| compound | space group | system | theory | remark | change in volume [%] |
|---|---|---|---|---|---|
| Co₃Pd₅Ni₂ | No. 156 | at 7.5 GPa | DFT-PBE | - | -3.742 |
| HfSiO4 | P-3m1 | at 1 GPa | DFT-PBE | - | -1.033 |
| ordered ZnS₀.₅Se₀.₅ | No. 156 | at 3 GPa | DFT-PBE | - | -4.283 |
| YNi₂Si₂ | No. 139 | at 2 GPa | DFT-PBEsol | - | -1.296 |
| CuPt | No. 123 | at 6 GPa | DFT-PBE | - | -2.901 |
| CoCuIn₂ | No. 187 | at 12 GPa | DFT-PBEsol | - | -9.062 |
| LiFeF₄ | No. 141 | at 5 GPa | DFT-PBE | not the ground state | -7.714 |
| ordered Rb₀.₅Na₀.₅LiCl₃ | No. 25 | at 3 GPa | DFT-PBEsol | - | -11.56 |
| GaBN₂ | No. 189 | at 0.5 GPa | r²SCAN+rVV10 | - | -1.105 |
| tetragonal BiOCl | P4/nmm | at 4 GPa | PBE+D3(BJ) | - | -5.704 |
| KLaCr₂O₆ | No. 123 | at 2 GPa | DFT-PBE | - | -1.111 |
| tetragonal hafnium(IV) oxide | - | at 8 GPa | DFT-PBEsol | - | -3.529 |
| niccolite (nickel monoarsenide) | - | at 15 GPa | DFT-PBEsol | - | -7.768 |
| GeSi4C5 | R3m | at 5 GPa | DFT-PBEsol | - | -2.819 |
| ordered AlP₀.₅As₀.₅ | No. 160 | at 1.5 GPa | DFT-PBEsol | - | -1.805 |
| Mg₂CdFeO₄ | No. 123 | at 7.5 GPa | DFT-PBEsol | - | -5.900 |
| VReSTe3 | P3m1 | at 2 GPa | r²SCAN+D3(BJ) | - | -5.017 |
| Mg2STe | P4/mmm | at 8 GPa | DFT (r2SCAN) | - | -9.976 |
| ordered W₀.₅Mo₀.₅PBr | No. 187 | at 4 GPa | PBE+D3(BJ) | - | -4.671 |
| Mn₂OSe | No. 166 | at 10 GPa | DFT-PBEsol | - | -7.808 |
| gallium sesquiselenide | No. 178 | at 3 GPa | DFT-PBEsol | - | -7.317 |
| T′-La₂PdO₄ | No. 139 | at 4 GPa | DFT (r2SCAN) | - | -2.773 |
| Ba₂CuSe₃ | No. 174 | at 1.5 GPa | DFT (r2SCAN) | - | -5.078 |
| NbMoS₃Se | No. 156 | at 1.5 GPa | r²SCAN+D3(BJ) | - | -2.831 |